DFT results

Within HISS + one-dimensional multiphonon theory with HSE06 coupling, the C interstitial in monoclinic HfO₂ (net spin 0 μB at charge +2 and 1 μB at charge +1) (remark: from an extrapolated curve; other routes probably dominate; depends on where the coupling is taken; such values missed their lab check badly, and real capture can be far faster) is found to have a direct multiphonon-emission cross section for conduction-band electron capture at 300 K, q = +2 of 1.4e-16 cm².